First-principles data

Q: What does HSE06 hybrid DFT give for a near-interface V_Si at the polar faces of 4H-SiC under nitrided SiO2 (3.8 Å into the 4H-SiC from interface 2, the C face, (000-1), of 4H-SiC against nitrided SiO2, at a site bonded to 4 C) (remark: one site in one model; a metastable level; the defect moves or rebonds away from this site; this method missed its lab check; includes rebonding)?
A: The vertical transition level for charge 0 to -1 above the VBM of 4H-SiC is 3.12 eV, the E_relax after vertical transition (0 → -1) is 1.14 eV, the vertical transition level for charge -1 to 0 above the VBM of 4H-SiC is 1.10 eV, the E_relax after vertical transition (-1 → 0) is 0.88 eV and the ΔQ (0/-1) is 9.6 amu^½ Å.